Simulation summary

KTaO3 (Pm-3m), +1% biaxial strain in the (110) plane; HSE06; effective mass of electrons: 0.41 mₑ; vs measured: unstrained KTaO3 (perovskite, Pm-3m): electron mass 0.8 m_e (density-of-states, Seebeck coefficient)
PbSrTi2O6 (P4/mmm); r²SCAN (remark: doubtful); effective mass of electrons: 0.67 mₑ
Pb2Ti4O9F2 (C2/m), (010) biaxial strain, ε = +1%; GLLB-SC; effective mass of electrons: 1.96 mₑ
WMoAs2Br2 (P3m1), (0001) biaxial strain, ε = -2%; r²SCAN+D3(BJ); effective mass of electrons: 0.44 mₑ
RbScTe2 (R-3m); HSE06; effective mass of electrons: 0.57 mₑ
15R-silicon carbide, ε = +1.6% along [1-100], all other strain components zero; GFN1-xTB (tight binding); effective mass of electrons: 0.56 mₑ; vs measured: unstrained SiC (15R, R3m): electron mass 1 m_e
SnHg2ZnTe4 (R3m); GGA-PBEsol (remark: doubtful: the gap is so narrow that the bands may be inverted); effective mass of electrons: 0.09 mₑ
Zn3SnSi2O8 (C2/m); PBEsol+U; effective mass of electrons: 2.14 mₑ
BaCuSeF (P4/nmm); WC; effective mass of electrons: 0.33 mₑ
ScIn2GaN4 (Cmmm); HLE16; effective mass of electrons: 0.15 mₑ
CS2 (Pbcn), at 1 GPa; EV93 (remark: doubtful); effective mass of electrons: 1.43 mₑ
Al4B3P7 (Imm2), same cell size and shape as Al4B3As7; GGA-PBEsol (remark: doubtful); effective mass of electrons: 0.34 mₑ